First-principles data

Task: estimate the r2SCAN+rVV10 result for a surface Hf atom (bonded to 6 O, and to O of the adsorbate; 1.1 Å below the adsorbate-free surface's top heavy atom) beside reacted HCOOH (split into CHO2 (on Hf) and H (on O)) on monoclinic HfO2(001) hydroxylated to 7.6 bridged OH groups/nm² (adsorbed at an areal density of 0.95/nm²) (remark: other products may be lower).
Answer: shortest bond length Hf-O 2.05 Å, longest bond length Hf-O 2.25 Å and bond length Hf-O (to the adsorbate) 2.18 Å